Calculations on the band of the C-C stretch of CH3 bonded to C (the 3rd highest in wavenumber of 3 such; 2 modes per cell) at the reacting site after the step O-H* + Mo(NtBu)2(NMe2)2 → O-Mo(NtBu)2(NMe2)* + HNMe2 on α-cristobalite SiO2(101) with 4.9 single silanols per nm² (1.6 nm² cell) with r²SCAN+rVV10 (remark: the product may have lower forms) yield an average length of the stretching bonds of 1.532 angstrom, a bond-parallel Cartesian force constant k∥ between the two bonded atoms of 16.0 eV/Å² and a portion of the band attributable to the stated motion of 75 %.
With r²SCAN+rVV10, we obtain for the band of the antisymmetric Hf-N stretch of N bonded to two C and Hf (mixed with the rock of CH3 bonded to C; skeletal bend at N bonded to two C and Hf; one mode per cell) at the reacting site after the step Si-H* + Hf(NEt2)4 → Si-Hf(NEt2)3* + HNEt2 on hydrogen-terminated silicon (100)-(2×1) with one hydrogen atom at each end of every dimer (1.2 nm² surface cell) (remark: the product may have lower forms) an average length of the stretching bonds of 2.014 angstrom, a bond-parallel Cartesian force constant k∥ between the two bonded atoms of 18.9 eV/Å² and a portion of the band attributable to the stated motion of 28 %.
Calculations on the band of the Ga-O stretch of O bonded to Ga and Si (mixed with the symmetric Si-O stretch of O bonded to Ga and Si; the lower in wavenumber of 2 such; one mode per cell) at the reacting site after the step O-H* + O-SiMe2(NMe2)* → (O)2SiMe2* + HNMe2 (earlier: SiMe2(NMe2)2 binds at O-H and loses NMe2 as HNMe2) on a-InGaZnO4 terminated by OH at an areal density of 6.9 nm⁻² (1.2 nm² surface cell) with rev-vdW-DF2 (remark: one small patch, and a learned potential made the glass; the product may have lower forms) yield an average length of the stretching bonds of 1.820 angstrom.
Calculations on the band of the Si-N stretch of NH2 bonded to Hf and Si (4 modes per cell) at the reacting site after the step N-HfCl3* + NH3 → N-HfCl2(NH2)* + HCl (earlier: HfCl4 binds at N-H and loses Cl as HCl) on β-Si3N4(0001) functionalized with NH2 at 6.0/nm² and NH at 6.0/nm² (1.5 nm² surface cell) with rev-vdW-DF2 (remark: the product may have lower forms) yield an average length of the stretching bonds of 1.771 angstrom.
With PBEsol, we obtain for the band of the Mo-C stretch of CH bonded to two C and Mo (mixed with the symmetric Mo-C stretch of CH bonded to two C and two Mo; one mode per cell) at the reacting site after the step C5H5* → C5H4* + H* (earlier: Cp is adsorbed alone) on adsorbate-free Mo(110) (1.1 nm² surface cell) (remark: the product may have lower forms) an average length of the stretching bonds of 2.309 angstrom.
With PBEsol, we obtain for the band of the Hf-O stretch of O bonded to Hf and Si (the higher in wavenumber of 2 such; one mode per cell) at the reacting site after the step O-H* + SiH3(NSi2H6) → O-SiH3* + disilazane on hydroxylated m-HfO2(-111) with 2.3 terminal and 2.3 bridging OH groups per nm² (1.3 nm² surface cell) (remark: the product may have lower forms) an average length of the stretching bonds of 2.031 angstrom.
With rev-vdW-DF2, we obtain for the band of the antisymmetric Co-C stretch of CH bonded to two C and Co (one mode per cell) at the reacting site after the step CoCp(CO)2 → Co(C5H5)(CO)* + CO* on adsorbate-free Ru(0001) (1.0 nm² surface cell) (remark: the product may have lower forms) an average length of the stretching bonds of 2.081 angstrom.